First-principles data

formula, case, method, dTS(C–H) of the bond cleaved in the reaction [Å], lower limit on the imaginary-mode wavenumber at the TS [cm-1], ΔZPE‡ relative to the separated reactants [eV]
bare Cu(111) surface, "reaction CoCp(CO)2 → C7H4CoO2* + H* (by C-H scission; CoCp(CO)2 = dicarbonyl(cyclopentadienyl)cobalt), in-plane cell area 0.88 nm²", r2SCAN+rVV10, 1.63, 1062, -0.24
Ru(0001) slab carrying a complete H adlayer in the fcc hollows, "reaction RuCp2 → C10H9Ru* + H* (by C-H scission; RuCp2 = bis(cyclopentadienyl)ruthenium), in-plane cell area 1.01 nm²", r2SCAN+rVV10, 1.63, 681, -0.18